Simulation summary

With r2SCAN, we obtain for the C-H pair (C_i–H_i) in diamond cubic Si (#227) (charge 0, C1 symmetry, local vibrational mode: the 7th highest of 7, mostly of atoms other than the defect's H and C) a share of the mode's kinetic energy (on the defect's C) of 0.06.
With r2SCAN, we obtain for P on Si's site next to interstitial N in 4H-SiC (P63mc) (4H polytype, charge 0, Cs symmetry, local vibrational mode: the highest of 3, an asymmetric C-N-P stretch) a share of the mode's kinetic energy (on the defect's N) of 0.69, a share of the mode's kinetic energy (on a C 1.42 Å from the defect's N) of 0.23, a share of the mode's kinetic energy (on the defect's P) of 0.07 and an angle of the motion from the c axis (for the defect's N) of 69 degrees.
With r2SCAN, we obtain for the C-F pair (C_Si–F_O) in quartz (SiO2) (#154) (charge +1, C1 symmetry, local vibrational mode: the 3rd highest of 4, mostly of atoms other than the defect's C and F) (remark: may lie within the host's longitudinal optical band) a share of the mode's kinetic energy (on an O 1.28 Å from the defect's C, the higher in share of 2 such) of 0.30, a share of the mode's kinetic energy (on an O 1.28 Å from the defect's C, the lower in share of 2 such) of 0.30 and a share of the mode's kinetic energy (on an O 1.27 Å from the defect's C) of 0.29.
Calculations on interstitial N in wurtzite GaN (#186) (charge +2, C1 but nearly Cs symmetry, local vibrational mode: the highest of 3, mainly a stretch of N-N) with r2SCAN yield a share of the mode's kinetic energy (on the defect's N) of 0.51, a share of the mode's kinetic energy (on an N 1.19 Å from the defect's N) of 0.49 and an angle of the motion from the c axis (for the defect's N) of 56 degrees.